Computed values

GaN, beryllium-phosphorus pair (Be_Ga–P_N), charge +1, atom: Be with 3 N at 1.68 to 1.73 Å and 1 P at 2.14 Å, part of the defect
functional: HSE06 ΔSCF on r2SCAN geometries
remark: such values missed their lab check, which had only other elements
core-level Be 1s binding-energy shift (relative to Be on Ga's site at charge -1): 0.74 eV